Simulation summary

Task: estimate the DFT (LDA) result for a two-dimensional (2D) nanosheet of BiSbTe₃.
Answer: electron affinity χ 4.5 eV

Q: What does DFT-PBEsol give for a two-dimensional (2D) nanosheet of InSbSe₂Te (remark: doubtful)?
A: The electron affinity χ is 4.8 eV.

Q: What does rev-vdW-DF2 give for a two-dimensional (2D) nanosheet of HfSSe?
A: The electron affinity χ is 5.2 eV.

Task: estimate the DFT (LDA) result for a two-dimensional (2D) nanosheet of PtTiS₃Se (remark: doubtful).
Answer: electron affinity χ 5.4 eV

Task: estimate the WC result for a sheet of ScSbSeTe2 (remark: doubtful).
Answer: electron affinity χ 4.9 eV

Task: estimate the PBE0@PBE result for a two-dimensional (2D) nanosheet of InBiSe₂Te (in-plane ε_xx = ε_yy = -0.5%) (remark: doubtful).
Answer: electron affinity χ 4.3 eV

Q: What does DFT-HSE06 give for a sheet of P2O3?
A: The electron affinity χ is 1.8 eV.

Q: What does DFT-r2SCAN give for a two-dimensional (2D) nanosheet of ordered In₀.₅Ga₀.₅S₀.₅Se₀.₅ (remark: doubtful)?
A: The electron affinity χ is 4.3 eV.

Q: What does DFT-HSE06 give for a sheet of Al2SeS?
A: The electron affinity χ is 3.8 eV.

Q: What does revPBE+SOC give for a sheet of MoS2?
A: The electron affinity χ is 4.3 eV.

Q: What does DFT-HSE06 give for a two-dimensional (2D) nanosheet of BiAs₅Se₂Te₇?
A: The electron affinity χ is 4.4 eV.

Q: What does DFT-r2SCAN give for a two-dimensional (2D) nanosheet of GeBi₂Se₂Te₂ (-1% in-plane uniaxial strain perpendicular to the shortest lattice vector) (remark: doubtful)?
A: The electron affinity χ is 4.4 eV.

Task: estimate the rev-vdW-DF2 result for a sheet of GeS.
Answer: electron affinity χ 3.4 eV

Q: What does DFT-PBEsol give for a two-dimensional (2D) nanosheet of MoSe₂ (in-plane ε_xx = ε_yy = +3%)?
A: The electron affinity χ is 4.2 eV.

Q: What does DFT-PBEsol give for a two-dimensional (2D) nanosheet of GeBi₂Te₄ (in-plane ε_xx = ε_yy = +1.6%) (remark: doubtful)?
A: The electron affinity χ is 5.1 eV.

Q: What does DFT-PBE give for a sheet of GaTe (on the lattice of GaSe)?
A: The electron affinity χ is 3.7 eV.

Task: estimate the DFT-PBE result for a sheet of TiSnS4.
Answer: electron affinity χ 6.3 eV

Task: estimate the rSCAN result for a two-dimensional (2D) nanosheet of Pt₃TeS₂Se₃ (in-plane ε_xx = ε_yy = -1%).
Answer: electron affinity χ 4.4 eV

Task: estimate the DFT-PBE result for a two-dimensional (2D) nanosheet of ordered In₀.₇₅Ga₀.₂₅Te (in-plane ε_xx = ε_yy = +1.5%).
Answer: electron affinity χ 4.3 eV

Q: What does DFT-HSE06 give for a two-dimensional (2D) nanosheet of ordered Hf₀.₅Zr₀.₅Se₀.₇₅S₁.₂₅ (in-plane ε_xx = ε_yy = +3%)?
A: The electron affinity χ is 4.9 eV.

Task: estimate the HSE03 result for a two-dimensional (2D) nanosheet of ordered BiSbSe₀.₅Te₂.₅ (remark: doubtful).
Answer: electron affinity χ 4.4 eV

Q: What does DFT (LDA) give for a two-dimensional (2D) nanosheet of ordered W₀.₅Mo₀.₅S₂ (in-plane ε_xx = ε_yy = +1%)?
A: The electron affinity χ is 4.5 eV.

Task: estimate the DFT-PBEsol result for a sheet of SnAsSe3 (+1.2% uniaxial strain in its plane, at right angles to a shortest lattice vector).
Answer: electron affinity χ 4.5 eV

Q: What does DFT-r2SCAN give for a two-dimensional (2D) nanosheet of PtHf₄S₈TeSe (in-plane ε_xx = ε_yy = +0.75%) (remark: doubtful: the k-points may have missed a band edge, or a crossing of bands)?
A: The electron affinity χ is 5.0 eV.

Task: estimate the revPBE+D3(BJ) result for a two-dimensional (2D) nanosheet of GaS (+1.6% in-plane uniaxial strain perpendicular to the shortest lattice vector).
Answer: electron affinity χ 3.7 eV

Task: estimate the WC result for a sheet of TiS2 (on the lattice of TiSe2).
Answer: electron affinity χ 5.7 eV

Q: What does HSE06@PBE give for a two-dimensional (2D) nanosheet of BiSbSe₂Te (in-plane ε_xx = ε_yy = +2.25%)?
A: The electron affinity χ is 4.7 eV.

Task: estimate the HSE06@PBE result for a two-dimensional (2D) nanosheet of WTe₂ (in-plane uniaxial ε = +1.6%, ⊥ shortest lattice translation, other dimensions kept constant).
Answer: electron affinity χ 3.2 eV

Task: estimate the DFT-HSE06 result for a two-dimensional (2D) nanosheet of MoSSe (remark: doubtful).
Answer: electron affinity χ 3.9 eV

Task: estimate the DFT (LDA) result for a two-dimensional (2D) nanosheet of BiSbSe₃ (in-plane ε_xx = ε_yy = -1%) (remark: doubtful).
Answer: electron affinity χ 4.9 eV

Q: What does DFT-r2SCAN give for a two-dimensional (2D) nanosheet of ordered InSe₀.₅S₀.₅ (remark: doubtful)?
A: The electron affinity χ is 4.4 eV.

Q: What does DFT-PBEsol give for a two-dimensional (2D) nanosheet of ordered Hf₀.₄Zr₀.₂Ti₀.₄S₂ (-0.5% in-plane uniaxial strain perpendicular to the shortest lattice vector)?
A: The electron affinity χ is 5.6 eV.